Computed values

We ran rMS-RPBEl on ordered RbLiCdSe1.5S0.5 (space group C2) and found that its energy of mixing from RbLiCdS2 and RbLiCdSe2 in the I-4m2 structure is 1.931 meV/atom.